DFT results

Within HSE06, the N-Mg pair (NO–MgSi) in alpha-quartz silica (charge -1, spin 1, about C1 symmetry, nucleus: O with 1 Si at 1.56 Å and 1 Mg at 1.86 Å, 2.85 Å from the atom with the most spin) is found to have a site-projected net spin of p character (PAW sphere) of 0.033 electrons.